r²SCAN predicts that BaZnBiSb [I4/mmm] has a volume of 31.4 Å3/atom.